crystal & symmetry & case & functional & remark & energy of substitution [eV] \\
\hline
trigonal Cd5 S3 Se3 Zn1 & P3m1 & Cl_S center (next to 4 Cd), on 1 of 9 sublattice sites & MACE-MPA-0 (machine-learned potential) & - & -0.1 \\
trigonal S3 Se1 W1 Zr1 & P3m1 & Re_W center, on 1 of 4 sublattice sites & rev-vdW-DF2 & - & 1.3 \\
Mg2Zn2S3Te & Amm2 & Al substituting for Zn, 1 in 8 & PET-OMAD-S (machine-learned potential) & - & 0.2 \\
triclinic Ga1 In1 O3 & P1 & Hg_Ga center (4-fold site), on 1 of 6 sublattice sites & PBE & - & 5.3 \\
InGaAsBi & R3m & Pb substituting for In, 1 in 7 & PET-MAD-S 1.6+D3(BJ) (machine-learned potential) & - & 1.0 \\
tellurantimony (Sb2Te3) & - & Cd_Sb center, on 1 of 14 sublattice sites & PET-OMAD-S+D3(BJ) (machine-learned potential) & - & -0.3 \\
cubic Li1 N1 Zn1 & F-43m & Mg_Li center, on 1 of 16 sublattice sites & PBE & doubtful & 1.1 \\
chalcopyrite CuGaS2 & I-42d & Pb substituting for Cu, 1 in 8 & PBE+D3 & doubtful: it includes the strain energy of another functional's geometry & 2.6 \\